Calculated properties

ScTi4In5 (P4/mmm) by r²SCAN → volume 19.6 Å³ per atom
CaScAuSe3 (P2_1/m), silver incorporated on the calcium sublattice (Ag_Ca), 1 of 4 replaced by vdW-DF-cx (remark: doubtful: it includes the strain energy of another functional's geometry) → energy of substitution 4.48 eV
WPd4 (R-3m) by r²SCAN → electronic DOS in a window of about ±0.4 eV centered on the Fermi energy 1.062 states/eV per atom
CrPd3Pt (Cm) by PET-OMat-S (machine-learned potential) → Debye temperature from elastic wave velocities 307.2 K
B5N4P (Imm2), neutral boron vacancy (V_B) (next to 3 N), 70-atom cell, μ_i = μ_i(pure element) by PET-MAD-S 1.6+D3(BJ) (machine-learned potential) (remark: doubtful: the cell isn't fully relaxed) → formation energy E_f 3.60 eV
Fr2Se, thin film exposing the (110) face, ≈15 Å thick, Fr → Rb substitution at the outermost Fr sites by HSE06 → VBM depth below vacuum 3.84 eV
Fe3Te8 (R-3), manganese incorporated on the iron sublattice (Mn_Fe), 1 of 9 replaced by r²SCAN → cell length a 9.265 Å, length of lattice vector c 11.09 Å, mean dopant–neighbour distance over the 6 closest atoms 2.792 Å, relative change in mean atomic volume 1.817 %
La3Ir3Ga2 (P2_1/m), neutral iridium vacancy (V_Ir) (8-fold site), 32-atom cell, μ_i = μ_i(pure element) by r²SCAN → formation energy E_f 1.37 eV
Nb2W3Mo6 (C2/m), (110) surface, 8.8 Å film by PBEsol → work function Φ 4.40 eV
NiAgCu5 (I4mm) by SevenNet-0 (machine-learned potential) → volume 12.6 Å³ per atom
Co4Ag5Cu3 (P3m1) by PBEsol → bulk modulus K 154 GPa
ZnMoF6, Fe substituting for Mo in a sheet, 1 in 4 by PBEsol → work function Φ 6.34 eV
CsCl-type cobalt monosilicide, indium incorporated on the cobalt sublattice (In_Co), 1 of 16 replaced by r²SCAN → cell length a 2.803 Å, mean dopant–neighbour distance over the 8 closest atoms 2.609 Å, relative change in mean atomic volume 4.344 %
La2W2O9 (P-1), Hf substituting for La (site 2 of 2), 1 in 4 by PBEsol → total magnetic moment per cell 1 μB
CdHg4As2I4 (P2_1), neutral mercury vacancy (V_Hg) (site 4 of 4), 44-atom cell, μ_i = μ_i(pure element) by HSE06 (remark: doubtful: it includes the strain energy of another functional's geometry) → formation energy E_f 2.91 eV
Ti5Se4 (I4/m), nickel incorporated on the titanium sublattice (Ni_Ti) (12-fold site), 1 of 15 replaced by OFR2 (remark: doubtful: it includes the strain energy of another functional's geometry) → energy of substitution 0.82 eV